First-principles data

With mTASK, we obtain for Cs2CaMgAs2 (space group P-4m2) (remark: doubtful) a hole effective mass (harmonic mean over directions) of 2.316 m₀.

With r2SCAN meta-GGA, we obtain for Ti4FeS4 (space group I4/m) a magnetic moment of 0.21 μB per atom.

With SevenNet-l3i5 (machine-learned potential), we obtain for Zr3Ti3Mn2CoPd3 (space group Cmm2) an aggregate shear-wave velocity V_S of 1.905 km s⁻¹ and a θ_D from elastic constants of 253.8 K.

With r2SCAN meta-GGA, we obtain for TiNiCo5 (space group P4/mmm) (remark: doubtful) a frequency of the lowest Γ-point optical mode (negative values denote imaginary frequencies) of 120.8 cm^-1.